{"formula": "orthorhombic VNiPd2As2", "sg": "Pmc2_1, #26", "xc": "DFT (r2SCAN)", "Drude plasma frequency [eV]": 1.63, "root-mean-square Fermi velocity [×10⁵ m/s]": 2.01, "ρ0 × λ [×10⁻¹⁶ Ω m²]": 39.9, "smallest intraband plasma frequency [eV]": 1.39, "plasma frequency along the direction where it is highest [eV]": 1.74, "ρλ along the most favorable axis [×10⁻¹⁶ Ω m²]": 35.5}
{"formula": "tetragonal ScTiRh4Al2", "sg": "P4/mmm, #123", "xc": "DFT (r2SCAN)", "first-neighbor distance r(Rh–Al) [angstrom]": 2.62, "first-neighbor distance r(Ti–Rh) [angstrom]": 2.62, "first-neighbor distance r(Sc–Rh) [angstrom]": 2.68}
{"formula": "C26H20O4", "sg": "P-1", "xc": "r²SCAN+rVV10", "Bader partial charge averaged over C sites [e]": 0.14, "Bader partial charge averaged over H sites [e]": 0.06, "Bader partial charge averaged over O sites [e]": -1.19}
{"formula": "tetragonal Sr2Cu3O4Cl2", "sg": "I4/mmm, #139", "xc": "r²SCAN+U", "calculated energy band gap [eV]": 0.9}
{"formula": "trigonal SrRuSbO6", "sg": "P312, #149", "xc": "DFT (r2SCAN)", "Curie-Weiss temperature θCW [K]": -146}
{"formula": "monoclinic Pa2Am4O11", "sg": "C2, #5", "xc": "hybrid DFT (HSE06)", "calculated minimum vertical gap between the valence and conduction bands [eV]": 2.17}
{"formula": "orthorhombic CaRh2Al10", "sg": "Cmcm, #63", "xc": "DFT (r2SCAN)", "DOS(EF) [per eV per atom]": 0.16}
{"formula": "hexagonal CuGe", "sg": "P6_3/mmc, #194", "xc": "DFT (r2SCAN)", "number of 3d electrons per copper atom in filled states": 9.7, "occupied Cu 3d band centre relative to EF [eV]": -3.89, "number of 4s electrons per germanium atom in filled states": 1.7, "occupied Ge 4s band centre relative to EF [eV]": -8.44, "number of 4p electrons per germanium atom in filled states": 2.9, "occupied Ge 4p band centre relative to EF [eV]": -3.52}
{"formula": "orthorhombic Ho3TaO7", "sg": "C222_1, #20", "xc": "DFT (r2SCAN)", "remark": "4f levels left out", "energy above the hull (EAH) [meV/atom]": 0.0, "mass per unit volume [g/cm3]": 9.09, "ΔEf with SOC [eV per atom]": -3.743}
{"formula": "monoclinic CaMo2O7", "sg": "P2_1, #4", "xc": "DFT (r2SCAN)", "slope of Eg versus pressure [meV/GPa]": -2.1, "calculated dE_g/d ln V [eV]": 0.05, "calculated direct-gap volume deformation potential aV [eV]": 0.08, "bulk modulus B [GPa]": 22.0}
{"formula": "HgCdIn2I4", "sg": "C2/m", "xc": "r²SCAN+rVV10 shifted to the HSE06 gap", "calculated onset–gap separation (E_onset − E_gap) [eV]": 0.75, "optical absorption edge at 10 μm⁻¹ (direct transitions only) [eV]": 2.56, "direct-transition absorption coefficient α(589 nm) [per μm]": 4.0, "photovoltaic efficiency limit of a 0.5 μm film from direct optical transitions [%]": 13.5}
{"formula": "ScZr2NiCu2Al3", "sg": "Amm2", "xc": "DFT (r2SCAN)", "average interband dielectric loss factor ε″ over the 800–2500 nm band": 35}